Calculated properties

Crystal; System; Functional; Remark; Result
gaseous Mg(EtCp)(NH2); name: amido(ethylcyclopentadienyl)magnesium; ωB97M-V//ωB97X-D3(BJ); -; ΔE for cation relaxation from the neutral equilibrium structure -0.17 eV
gaseous InCl2(NiPr2); name: dichloro(diisopropylamido)indium; ωB97M-V//ωB97X-D3(BJ); the ion is at best metastable; ΔE for cation relaxation from the neutral equilibrium structure -0.60 eV
gaseous CuF(hfac); name: fluoro(hexafluoroacetylacetonato)copper; ωB97M-V//ωB97X-D3(BJ); a ground state's spin is unsure; ΔE for cation relaxation from the neutral equilibrium structure -0.41 eV
gaseous NiPr2; name: diisopropylaminyl radical; ωB97M-V//ωB97X-D3(BJ); -; change in cation energy upon geometry optimization from the neutral structure (cation rearranges) -4.14 eV
gaseous LaH(NMe2)2; name: bis(dimethylamido)hydridolanthanum; ωB97M-V//ωB97X-D3(BJ); -; "ΔE for cation relaxation from the neutral equilibrium structure -0.72 eV; energy change of the anion on relaxation from the neutral geometry -0.09 eV"